Computed values

Calculations on K₃Ba₂PaS₆ (C2/m, monoclinic) with r2SCAN+rVV10 yield a bulk modulus divided by modulus of rigidity of 1.70, a longitudinal speed of sound of 3.99 km/s, a transverse acoustic velocity of 2.29 km/s, a mean sound speed of 2.54 km/s, a θD of 243 K and a minimum phonon thermal conductivity of 0.49 W/(m K).